First-principles data

solid Cu2(C14H25N2O)2 (C14H25N2O has SMILES COC(=NC1CCCCC1)[N-]C1CCCCC1), crystalline molecular solid, P21/c symmetry, primitive-cell Z = 2 by r2SCAN-D4//rev-vdW-DF2 (remark: the same calculation in rev-vdW-DF2 missed its lab check on differences between like compounds; melting and decomposition are ignored; this method overstates metal-organics' vapor pressures, on average over tenfold; a very soft mode may overstate the entropy and pressure) => log10 of the vapor pressure in Pa (25 °C) -10.4, log10 of the vapor pressure in Pa (225 °C) 2.7, log10 of the vapor pressure in Pa (275 °C) 4.5, log10 of the vapor pressure in Pa (325 °C) 5.9, sublimation temperature at a vapor pressure of 1 Torr 483 K
solid Ga(C7H9N)Cl2H (C7H9N has SMILES Cc1cncc(C)c1), crystalline molecular solid, P21/c symmetry, primitive-cell Z = 4 by r2SCAN-D4//rev-vdW-DF2 (remark: the same calculation in rev-vdW-DF2 missed its lab check on differences between like compounds; melting and decomposition are ignored; this method overstates metal-organics' vapor pressures, on average over tenfold) => log10 of the vapor pressure in Pa (25 °C) -2.6, log10 of the vapor pressure in Pa (100 °C) 1.2, log10 of the vapor pressure in Pa (150 °C) 3.0, log10 of the vapor pressure in Pa (200 °C) 4.4, sublimation temperature at a vapor pressure of 1 Torr 397 K
solid Zn2(C10H24N3O)2(Et)2 (C10H24N3O has SMILES CN(C)CC([O-])(CN(C)C)CN(C)C), molecular solid, P-1, 1 f.u. per primitive cell by r2SCAN+rVV10//rev-vdW-DF2 (remark: the same calculation in rev-vdW-DF2 missed its lab check on differences between like compounds; melting and decomposition are ignored) => log10 of the vapor pressure in Pa (25 °C) -7.2, log10 of the vapor pressure in Pa (100 °C) -2.2, log10 of the vapor pressure in Pa (150 °C) 0.2, log10 of the vapor pressure in Pa (200 °C) 2.0, sublimation temperature at a vapor pressure of 1 Torr 476 K
solid In2I6, molecular crystal, space group P21/c, 2 formula units per primitive cell, hypothetical packing copied from the Ga analogue by r2SCAN+rVV10//rev-vdW-DF2 (remark: the same calculation in rev-vdW-DF2 missed its lab check on differences between like compounds; melting and decomposition are ignored; the real compound may be bridged, and far less volatile) => log10 of the vapor pressure in Pa (25 °C) -4.5, log10 of the vapor pressure in Pa (150 °C) 1.6, log10 of the vapor pressure in Pa (200 °C) 3.1, log10 of the vapor pressure in Pa (250 °C) 4.4, sublimation temperature at a vapor pressure of 1 Torr 439 K
solid Ti2(OiPr)6Cl2, molecular solid, space group P43212, 4 formula units in the primitive cell by PBE0-D4//rev-vdW-DF2 (remark: the same calculation in rev-vdW-DF2 missed its lab check on differences between like compounds; melting and decomposition are ignored; this method overstates metal-organics' vapor pressures, on average over tenfold; a very soft mode may overstate the entropy and pressure) => log10 of the vapor pressure in Pa (0 °C) 1.9, log10 of the vapor pressure in Pa (25 °C) 3.4, log10 of the vapor pressure in Pa (50 °C) 4.6, log10 of the vapor pressure in Pa (100 °C) 6.6, sublimation temperature at a vapor pressure of 1 Torr 276 K
solid phase of Ta4Cl16F4, molecular solid, I-4, 1 f.u. per primitive cell by rev-vdW-DF2 (remark: this method missed its lab check on differences between like compounds; melting and decomposition are ignored; this functional's sublimation energies depend on the pseudopotentials) => log10 of the vapor pressure in Pa (25 °C) -0.7, log10 of the vapor pressure in Pa (50 °C) 0.5, log10 of the vapor pressure in Pa (100 °C) 2.4, log10 of the vapor pressure in Pa (150 °C) 3.9, sublimation temperature at a vapor pressure of 1 Torr 365 K
solid C2H8Br2Si2 (SMILES Br[SiH2]CC[SiH2]Br), molecular solid, SG Pbca, 4 f.u./cell by r2SCAN-D4//rev-vdW-DF2 (remark: the same calculation in rev-vdW-DF2 missed its lab check on differences between like compounds; melting and decomposition are ignored) => log10 of the vapor pressure in Pa (-25 °C) 1.5, log10 of the vapor pressure in Pa (25 °C) 3.9, log10 of the vapor pressure in Pa (75 °C) 5.6, sublimation temperature at a vapor pressure of 1 Torr 260 K
solid Ga2(OSiMe3)2Cl4, molecular crystal, space group P21/c, 2 formula units per primitive cell, hypothetical packing copied from the Al analogue by r2SCAN-D4//rev-vdW-DF2 (remark: the same calculation in rev-vdW-DF2 missed its lab check on differences between like compounds; melting and decomposition are ignored; this method overstates metal-organics' vapor pressures, on average over tenfold) => log10 of the vapor pressure in Pa (25 °C) 1.0, log10 of the vapor pressure in Pa (75 °C) 3.3, log10 of the vapor pressure in Pa (125 °C) 5.1, sublimation temperature at a vapor pressure of 1 Torr 320 K
solid In(C5H10NOS)(Et)2 (C5H10NOS has SMILES CCN(CC)C(=O)[S-]), molecules joined by long bonds, space group P21/c, 4 formula units per primitive cell by r2SCAN+rVV10//rev-vdW-DF2 (remark: the same calculation in rev-vdW-DF2 missed its lab check on differences between like compounds; melting and decomposition are ignored) => log10 of the vapor pressure in Pa (25 °C) -4.6, log10 of the vapor pressure in Pa (50 °C) -2.7, log10 of the vapor pressure in Pa (100 °C) 0.2, log10 of the vapor pressure in Pa (150 °C) 2.4, sublimation temperature at a vapor pressure of 1 Torr 417 K